{"formula": "Mn6FeCo", "sg": "P4/mmm, tetragonal", "xc": "r²SCAN", "density of electronic states at εF [per eV per atom]": 0.35}
{"formula": "Ru2NiSi", "sg": "P4/mmm", "xc": "r²SCAN", "density of electronic states at εF [per eV per atom]": 0.53}
{"formula": "AgMo6Te6", "sg": "C2/m, monoclinic", "xc": "r2SCAN+rVV10", "density of electronic states at εF [per eV per atom]": 0.28}
{"formula": "MgNbRu2", "sg": "P4/mmm", "xc": "r²SCAN", "density of electronic states at εF [per eV per atom]": 0.55}
{"formula": "Mn3Se4", "sg": "P-1, triclinic", "xc": "r²SCAN", "density of electronic states at εF [per eV per atom]": 0.11}
{"formula": "La2Pt6AlSi", "sg": "Pmmn, orthorhombic", "xc": "r²SCAN", "density of electronic states at εF [per eV per atom]": 0.47}
{"formula": "Ag4Au3In2", "sg": "P-1", "xc": "r²SCAN", "density of electronic states at εF [per eV per atom]": 0.27}
{"formula": "Ag4AuZn10", "sg": "C2/m", "xc": "r²SCAN", "density of electronic states at εF [per eV per atom]": 0.29}
{"formula": "La2ScZrSb4", "sg": "P2/m, monoclinic", "xc": "r2SCAN+rVV10", "density of electronic states at εF [per eV per atom]": 0.31}
{"formula": "NiZr2N2", "sg": "I4/mmm, tetragonal", "xc": "r²SCAN", "density of electronic states at εF [per eV per atom]": 0.40}
{"formula": "Ba3CaIr2O9", "sg": "C2/c, monoclinic", "xc": "r²SCAN", "density of electronic states at εF [per eV per atom]": 0.22}
{"formula": "Ca2Ga2Si", "sg": "C2/m, monoclinic", "xc": "r²SCAN", "density of electronic states at εF [per eV per atom]": 0.23}